La-doped wurtzite Al$_{0.75}$Sc$_{0.25}$N with La on 8.33% of cation sites, (0001) film, in-plane biaxial strain +1%, a single quasi-random Al$_{32}$Sc$_{12}$La$_{4}$N$_{48}$ configuration, best (lowest) unconstrained path found for reversing P in 48 f.u.; HSE06 on r²SCAN+rVV10 geometries (remark: not checked against measurements); switching barrier E$_{b}$: 52.8 meV per formula unit
wurtzite Ga0.75Sc0.25N with O on 6.25% of the anion sites and compensating vacancies on 2.08% of the cation sites, stress-free, one quasi-random Ga35Sc12N45O3 cell, lowest unconstrained path found for polarization reversal in 48 formula units; GGA-PBEsol (remark: not checked against measurements); switching barrier E$_{b}$: 86.9 meV per formula unit
polar orthorhombic (Pca21) Hf0.5Zr0.5O2 with Gd on 6.25% of the cation sites and compensating vacancies on 1.56% of the O sites, (001) film at +1% biaxial strain, one quasi-random Hf15Zr15Gd2O63 cell, uniform polarization reversal through the tetragonal structure; HSE06 on r²SCAN+rVV10 geometries (remark: not checked against measurements; the tetragonal structure is no minimum here, so the path may pass by others); switching barrier E$_{b}$: 52.1 meV per formula unit
HfO$_{2}$ (polar orthorhombic, No. 29) doped with Al and Nb on 6.25% and 6.25% of the cation sites respectively, zero stress, single Hf$_{28}$Al$_{2}$Nb$_{2}$O$_{64}$ SQS, homogeneous polarization switching via the tetragonal phase; r²SCAN (remark: not checked against measurements; the tetragonal structure is distorted); switching barrier E$_{b}$: 42.3 meV per formula unit; E$_{reversed}$ − E$_{initial}$ (dopants fixed in place): 3.4 meV per formula unit; P$_{s}$ along c (ΔP/2): 46.4 μC/cm2
wurtzite Al0.75Sc0.25N with Ga on 8.33% of the cation sites, (0001) film at -3% biaxial strain, one quasi-random Al32Sc12Ga4N48 cell, uniform polarization reversal through the layered hexagonal structure; r²SCAN (remark: not checked against measurements); switching barrier E$_{b}$: 555.7 meV per formula unit; E$_{reversed}$ − E$_{initial}$ (dopants fixed in place): 5.6 meV per formula unit
polar Pca2₁ HfO$_{2}$ containing Ca on 3.12% of cation sites together with compensating O-site vacancies on 1.56% of O sites, uniform switching through the tetragonal structure, (111) film, ε$_{biax}$ = 0%, one quasirandom Hf$_{31}$CaO$_{63}$ cell; r²SCAN+rVV10 (remark: not checked against measurements); switching barrier E$_{b}$: 66.8 meV per formula unit; E$_{reversed}$ − E$_{initial}$ (dopants fixed in place): 17.3 meV per formula unit; P$_{s}$ along c (ΔP/2): 49.4 μC/cm2; OOP spontaneous polarization: 28.8 μC/cm2
orthorhombic Pca2_1 HfO$_{2}$:Si with Si on 6.25% of cation sites and the dopants put into adjacent cation planes in turn, the planes normal to the polar phase's c axis, mechanically free, Hf$_{30}$Si$_{2}$O$_{64}$ cell, lowest of the unconstrained pathways found for reversing the polarization of 32 formula units; GGA-PBEsol (remark: not checked against measurements); switching barrier E$_{b}$: 13.2 meV per formula unit
Lu-doped wurtzite Al$_{0.83}$Sc$_{0.17}$N with Lu on 8.33% of cation sites, zero external stress, single Al$_{36}$Sc$_{8}$Lu$_{4}$N$_{48}$ SQS cell, lowest-lying free (unconstrained) switching path found, 48-f.u. cell; HSE06 on r²SCAN+rVV10 geometries (remark: not checked against measurements); switching barrier E$_{b}$: 62.2 meV per formula unit
polar Pca2₁ ZrO$_{2}$ containing Sr on 3.12% of cation sites together with compensating O-site vacancies on 1.56% of O sites, (001) thin film, in-plane biaxial strain +1%, one Zr$_{31}$SrO$_{63}$ quasirandom supercell, homogeneous ferroelectric switching along the Pbcm path in which O²⁻ penetrates the cation planes; r²SCAN+rVV10 (remark: not checked against measurements); switching barrier E$_{b}$: 132.5 meV per formula unit; E$_{reversed}$ − E$_{initial}$ (dopants fixed in place): -0.1 meV per formula unit; P$_{s}$ along c (ΔP/2): 65.9 μC/cm2
polar orthorhombic (Pca21) HfO$_{2}$ with Ce on 12.5% of the cation sites, σ = 0, Hf$_{28}$Ce$_{4}$O$_{64}$ SQS (one configuration), homogeneous P reversal through Pbcm, O anions traversing the metal planes; GGA-PBEsol (remark: not checked against measurements); switching barrier E$_{b}$: 163.8 meV per formula unit; E$_{reversed}$ − E$_{initial}$ (dopants fixed in place): -0.3 meV per formula unit; P$_{s}$ along c (ΔP/2): 71.4 μC/cm2
polar orthorhombic (Pca21) HfO2 with Be on 3.12% of the cation sites and compensating vacancies on 1.56% of the O sites, stress-free, one quasi-random Hf31BeO63 cell, lowest unconstrained path found for polarization reversal in 32 formula units; r²SCAN (remark: not checked against measurements); switching barrier E$_{b}$: 46.0 meV per formula unit
polar orthorhombic ZrO$_{2}$ whose cation sites are 6.25% Gd and 3.12% Ce, with 1.56% of the O sites vacant to compensate, zero stress, single Zr$_{29}$Gd$_{2}$CeO$_{63}$ SQS cell, homogeneous polarization switching with polar and spacer layers interchanged; HSE06 on r²SCAN+rVV10 geometries (remark: not checked against measurements); switching barrier E$_{b}$: 30.2 meV per formula unit
polar Pca2₁ ZrO$_{2}$ containing Sc on 6.25% of cation sites together with compensating O-site vacancies on 1.56% of O sites, uniform switching through the tetragonal structure, (001) film, ε$_{biax}$ = 0%, one quasirandom Zr$_{30}$Sc$_{2}$O$_{63}$ cell; GGA-PBEsol (remark: not checked against measurements); switching barrier E$_{b}$: 32.1 meV per formula unit; E$_{reversed}$ − E$_{initial}$ (dopants fixed in place): 4.2 meV per formula unit; P$_{s}$ along c (ΔP/2): 50.3 μC/cm2
wurtzite GaN with Mg on 8.33% of the cation sites and Ti on 8.33% of the cation sites, stress-free, one quasi-random Ga40Mg4Ti4N48 cell, uniform polarization reversal through the layered hexagonal structure; DFT-LDA (remark: not checked against measurements); switching barrier E$_{b}$: 341.2 meV per formula unit; E$_{reversed}$ − E$_{initial}$ (dopants fixed in place): 3.0 meV per formula unit; P$_{s}$ along c (ΔP/2): 133.2 μC/cm2
polar orthorhombic (Pca21) Hf0.5Zr0.5O2 with Mg on 3.12% of the cation sites and compensating vacancies on 1.56% of the O sites, (111) film at +2% biaxial strain, one quasi-random Zr16Hf15MgO63 cell, uniform polarization reversal with oxygen crossing the cation planes, through Pbcm; r²SCAN+rVV10 (remark: not checked against measurements); switching barrier E$_{b}$: 155.1 meV per formula unit; E$_{reversed}$ − E$_{initial}$ (dopants fixed in place): -1.5 meV per formula unit; P$_{s}$ along c (ΔP/2): 69.9 μC/cm2; OOP spontaneous polarization: 39.8 μC/cm2
polar Pca2₁ ZrO$_{2}$ containing Gd on 6.25% of cation sites together with compensating O-site vacancies on 1.56% of O sites, (001) film, -3% biaxial strain, Zr$_{30}$Gd$_{2}$O$_{63}$ SQS cell, homogeneous polarization switching with polar and spacer layers interchanged; r²SCAN+rVV10 (remark: not checked against measurements); switching barrier E$_{b}$: 28.4 meV per formula unit; E$_{reversed}$ − E$_{initial}$ (dopants fixed in place): 16.9 meV per formula unit; P$_{s}$ along c (ΔP/2): 54.5 μC/cm2
Sr-doped wurtzite ZnO with Sr on 25% of cation sites, zero external stress, single Zn$_{36}$Sr$_{12}$O$_{48}$ SQS cell, lowest-lying free (unconstrained) switching path found, 48-f.u. cell; DFT-LDA (remark: not checked against measurements); switching barrier E$_{b}$: 38.5 meV per formula unit
wurtzite GaN:Ca (6.25% of cation sites) with compensating N vacancies (2.08% of N sites), unstressed, one Ga$_{45}$Ca$_{3}$N$_{47}$ SQS, uniform polarity inversion across the flat-layer hexagonal state; r²SCAN+rVV10 (remark: not checked against measurements); switching barrier E$_{b}$: 403.2 meV per formula unit; E$_{reversed}$ − E$_{initial}$ (dopants fixed in place): 1.5 meV per formula unit; P$_{s}$ along c (ΔP/2): 125.9 μC/cm2
Ga-doped wurtzite Al$_{0.67}$Sc$_{0.33}$N with Ga on 8.33% of cation sites, uniform switching path through layered-hexagonal, (0001) film, ε$_{biax}$ = -2%, one quasirandom Al$_{28}$Sc$_{16}$Ga$_{4}$N$_{48}$ cell; HSE06 on r²SCAN+rVV10 geometries (remark: not checked against measurements); switching barrier E$_{b}$: 390.7 meV per formula unit
polar orthorhombic ZrO$_{2}$ whose cation sites are 6.25% Gd and 3.12% Ti, with 1.56% of the O sites vacant to compensate, σ = 0, Zr$_{29}$Gd$_{2}$TiO$_{63}$ SQS (one configuration), homogeneous P reversal through Pbcm, O anions traversing the metal planes; r²SCAN (remark: not checked against measurements); switching barrier E$_{b}$: 130.9 meV per formula unit; E$_{reversed}$ − E$_{initial}$ (dopants fixed in place): 7.2 meV per formula unit; P$_{s}$ along c (ΔP/2): 68.5 μC/cm2
Lu-doped wurtzite AlN with Lu on 8.33% of cation sites, uniform switching path through layered-hexagonal, (0001) film, ε$_{biax}$ = -3%, one quasirandom Al$_{44}$Lu$_{4}$N$_{48}$ cell; r²SCAN (remark: not checked against measurements); switching barrier E$_{b}$: 659.3 meV per formula unit; E$_{reversed}$ − E$_{initial}$ (dopants fixed in place): 0.3 meV per formula unit; P$_{s}$ along c (ΔP/2): 143.1 μC/cm2
polar Pca2₁ Hf$_{0.5}$Zr$_{0.5}$O$_{2}$ containing Cr on 6.25% of cation sites together with compensating O-site vacancies on 1.56% of O sites, σ = 0, Hf$_{15}$Zr$_{15}$Cr$_{2}$O$_{63}$ SQS (one configuration), homogeneous P reversal through Pbcm, O anions traversing the metal planes; r²SCAN (remark: not checked against measurements); switching barrier E$_{b}$: 203.5 meV per formula unit; E$_{reversed}$ − E$_{initial}$ (dopants fixed in place): 27.9 meV per formula unit; P$_{s}$ along c (ΔP/2): 75.3 μC/cm2
wurtzite GaN with Zn on 4.17% of the cation sites and Ta on 2.08% of the cation sites, stress-free, one quasi-random Ga45Zn2TaN48 cell, uniform polarization reversal through the layered hexagonal structure; GGA-PBEsol (remark: not checked against measurements); switching barrier E$_{b}$: 422.2 meV per formula unit; E$_{reversed}$ − E$_{initial}$ (dopants fixed in place): 0.6 meV per formula unit; P$_{s}$ along c (ΔP/2): 132.7 μC/cm2
La- and F-doped o-HfO$_{2}$ (Pca2₁), La on 3.12% of cation sites and F on 1.56% of anion sites, σ = 0, Hf$_{31}$LaO$_{63}$F SQS (one configuration), homogeneous P reversal through Pbcm, O anions traversing the metal planes; DFT-LDA (remark: not checked against measurements); switching barrier E$_{b}$: 159.5 meV per formula unit; E$_{reversed}$ − E$_{initial}$ (dopants fixed in place): -0.1 meV per formula unit; P$_{s}$ along c (ΔP/2): 66.2 μC/cm2